hydroxylated ($\bar{1}$11) surface of monoclinic HfO$_{2}$ with 2.3 terminal and 2.3 bridging OH groups per nm², surface O atom (bonded to Hf, and to W of the adsorbate; 0.2 Å above the adsorbate-free surface's top heavy atom) beside reacted WCl6 (split into Cl5W (on Hf and O) and Cl (on Hf)), adsorbate coverage of 0.76 per nm² by r2SCAN on r2SCAN+rVV10 geometries (remark: other products may be lower) → ground-state partial charge on O from Bader analysis -0.98 e